Computed values

Within r2SCAN, MgHfRh2Ga2 (P-3m1) is found to have an electrons per atom (filled shells, Hf 5d) of 3.0, a band centre from the Fermi level (filled shells, Hf 5d) of -2.76 eV, an electrons per atom (filled shells, Rh 4d) of 8.4, a band centre from the Fermi level (filled shells, Rh 4d) of -2.66 eV, an electrons per atom (filled shells, Ga 4s) of 1.2 and a band centre from the Fermi level (filled shells, Ga 4s) of -7.15 eV.
Within r2SCAN+U, Fe3 H2 O10 P2 (P2₁/c, no. 14) is found to have an electrons per atom (filled shells, O 2p) of 5.1 and a band centre from the valence band top (filled shells, O 2p) of -4.48 eV.
Within r2SCAN+U, BaAlCr₂O₈ (barium aluminum chromium oxide) (P1, no. 1) is found to have an electrons per atom (filled shells, Ba 5p) of 5.9, a band centre from the valence band top (filled shells, Ba 5p) of -12.50 eV, an electrons per atom (filled shells, Al 3p) of 0.6, a band centre from the valence band top (filled shells, Al 3p) of -6.54 eV, an electrons per atom (filled shells, Cr 3d) of 3.9 and a band centre from the valence band top (filled shells, Cr 3d) of -5.75 eV.
Within r2SCAN, orthorhombic YF3 (Pnma) is found to have an electrons per atom (filled shells, Y 4d) of 0.9, a band centre from the valence band top (filled shells, Y 4d) of -2.39 eV, an electrons per atom (filled shells, F 2p) of 5.6 and a band centre from the valence band top (filled shells, F 2p) of -1.51 eV.
Within r2SCAN, Au1 C2 P1 Ta4 (P-6m2, no. 187) is found to have an electrons per atom (filled shells, P 3p) of 3.7 and a band centre from the Fermi level (filled shells, P 3p) of -4.61 eV.
Within r2SCAN, intermetallic MnAg₃Zn₁₂ (P4/mmm, no. 123) is found to have an electrons per atom (filled shells, Mn 3d) of 5.9, a band centre from the Fermi level (filled shells, Mn 3d) of -2.79 eV, an electrons per atom (filled shells, Ag 4d) of 9.8, a band centre from the Fermi level (filled shells, Ag 4d) of -5.78 eV, an electrons per atom (filled shells, Zn 3d) of 10 and a band centre from the Fermi level (filled shells, Zn 3d) of -7.92 eV.
Within r2SCAN+rVV10, C15H26O3S (P1) is found to have an electrons per atom (filled shells, S 3p) of 2.9 and a band centre from the valence band top (filled shells, S 3p) of -4.24 eV.
Within r2SCAN, CoAs₂ (cobalt diarsenide) (Pnnm, no. 58) is found to have an electrons per atom (filled shells, Co 3d) of 7.9, a band centre from the Fermi level (filled shells, Co 3d) of -2.01 eV, an electrons per atom (filled shells, As 4s) of 1.7, a band centre from the Fermi level (filled shells, As 4s) of -11.22 eV, an electrons per atom (filled shells, As 4p) of 3.4 and a band centre from the Fermi level (filled shells, As 4p) of -3.78 eV.
Within r2SCAN+U, K₂MnF₆ (potassium hexafluoromanganate) (Fm-3m, no. 225) is found to have an electrons per atom (filled shells, K 3p) of 6.0, a band centre from the valence band top (filled shells, K 3p) of -9.32 eV, an electrons per atom (filled shells, Mn 3d) of 4.6, a band centre from the valence band top (filled shells, Mn 3d) of -3.05 eV, an electrons per atom (filled shells, F 2p) of 5.6 and a band centre from the valence band top (filled shells, F 2p) of -1.59 eV.
Within r2SCAN, BaFe₄As₁₂ skutterudite is found to have an electrons per atom (filled shells, Ba 5p) of 5.9, a band centre from the Fermi level (filled shells, Ba 5p) of -13.28 eV, an electrons per atom (filled shells, Fe 3d) of 7.0, a band centre from the Fermi level (filled shells, Fe 3d) of -1.79 eV, an electrons per atom (filled shells, As 4s) of 1.7 and a band centre from the Fermi level (filled shells, As 4s) of -11.14 eV.
Within r2SCAN, Li2PaIrO6 (R-3) is found to have an electrons per atom (filled shells, O 2p) of 4.8 and a band centre from the valence band top (filled shells, O 2p) of -3.65 eV.
Within r2SCAN+rVV10, CsCr₅Te₈ (cesium chromium telluride) (C2/m, no. 12) is found to have an electrons per atom (filled shells, Te 5p) of 4.5 and a band centre from the Fermi level (filled shells, Te 5p) of -2.93 eV.